First-principles data

Crystal; Symmetry; Theory; Density [g/cm³]; Energy above competing phases [meV/atom]; States at Fermi level [per eV per atom]
Ti2MoFe6; R-3m; PBEsol; 8.18; 15; 1.23